Calculated properties

cubic TiCo₅ (F-43m) (constrained to the HfCo₅ lattice) was studied in mBEEF (remark: doubtful), where its density of states within about 0.2 eV of the Fermi level equals 0.931 states/eV per atom, its spin polarisation near the Fermi level equals -59.22 % and its largest spin moment on one atom equals 1.959 μB. InB3P4 (P-4m2) was studied in DFT (PBEsol), where its density of states within about 0.2 eV of the Fermi level equals 0.099 states/eV per atom.